DFT results

r²SCAN gives Bi2SrBaB2S8 [Cm] a volume of 24.7 Å³/atom.

HSE06 predicts that In2PSb [C2/m] has a density of states within about 0.4 eV of the Fermi level of 0.380 states/eV per atom.

r²SCAN gives Co2Si2Ge [P-3m1] (at the lattice parameters of Co2Ga2Ge) a resistivity from phonons at 300 K (in the basal plane) of 40.55 μΩ cm, a resistivity from phonons at 300 K (along c) of 113.5 μΩ cm, an electron-phonon coupling constant λ of 0.437 and an electrons' mean free path at 300 K of 5.262 nm.

r2SCAN+D3(BJ)-ATM predicts that Ba4SSe3 [Pmmm] has a formation energy of -2.43 eV/atom.

bond-order (force field) predicts that wurtzite CdSe [P63mc] (+0.75% uniaxial strain along [11-20]) has an energy relative to the unstrained cell of 0.244 meV/atom and a uniaxial stress, positive in tension of 0.385 GPa.

r²SCAN gives Cd4RbP2As [R-3m] (+1% isotropic strain within the (0001) plane) a lattice constant a of 4.452 Å, a lattice constant c of 36.87 Å, a density of 5.291 g/cm³, a mean distance to the nearest neighbour of 2.731 Å, a shortest distance from P to its first shell of neighbours of 2.573 Å and a longest distance from P to its first shell of neighbours of 2.608 Å.

PET-OMat-S (machine-learned potential) gives Sn2Pb2Se2STe [Cm] (+2% isotropic strain within the (001) plane) a volume of 30.2 Å³/atom.

r2SCAN+D3(BJ) gives Sc4S4TeSe [Imm2] (remark: doubtful: it includes the strain energy of another functional's geometry) a formation energy of -1.71 eV/atom.

r2SCAN+D3(BJ) predicts that YLa3Ba3O9 [R3] (remark: doubtful: it includes the strain energy of another functional's geometry) has an energy of mixing from Ba3Y4O9 and Ba3La4O9 in the R3 structure of 18.35 meV/atom.

DD-RSH-CAM gives In2CdSiAs4 [I-42m] a calculated band gap of 0.90 eV.

HSE06+D3(BJ) predicts that Sn3NbS2Se6 [P3m1] has a volume of 22.5 Å³/atom.

HSE06 gives AuRbSeTe2 [C2/c] a volume of 37.0 Å³/atom.

AM05 gives Mn3HfP2 [I4mm] (at the lattice parameters of HfTi3P2) a density of states within about 0.2 eV of the Fermi level of 0.578 states/eV per atom, a spin polarisation near the Fermi level of 2.06 % and a largest spin moment on one atom of 3.333 μB.

MACE-MPA-0 (machine-learned potential) predicts that MnHfSc2 [P4/mmm] has a bulk modulus of 49 GPa.

SevenNet-0 (machine-learned potential) predicts that Al2Ga2InAs5 [I-4m2] (-3% axial strain in the [110] direction) has a lowest optical phonon at the zone centre (negative if imaginary) of 48.75 cm⁻¹.

PBEsol gives B2NP [I-42d] (-1.2% isotropic strain within the (001) plane) an energy relative to the unstrained cell of 4.316 meV/atom and a mean in-plane stress, positive in tension of -6.793 GPa.

PBEsol gives KLi2P [Fm-3m] a static dielectric constant of 18.6.

PET-OMAD-S (machine-learned potential) predicts that SnRh5 [Cmmm] (remark: without LO-TO splitting) has a highest zone-center phonon of 224 cm-1.

r²SCAN gives Sc4Sb3Se [Pmm2] a density of states within about 0.2 eV of the Fermi level of 0.399 states/eV per atom.

HISS gives AgCu5 [Cmmm] a volume of 13.0 Å³/atom.

DSH predicts that Mg2CdZnO4 [P-42m] has a calculated band gap of 4.39 eV.

r²SCAN gives SnGe2Si5 [P-42m] (+1% axial strain in the [001] direction) a mean transverse strain of -0.265 %.

PBEsol gives Ti2HfC2 [R-3m] a formation energy of -0.79 eV/atom.

PET-OMAD-S (machine-learned potential) gives Ge3Sn6C [R3m] (at 1.5 GPa) (remark: without LO-TO splitting) a highest zone-center phonon of 524 cm-1.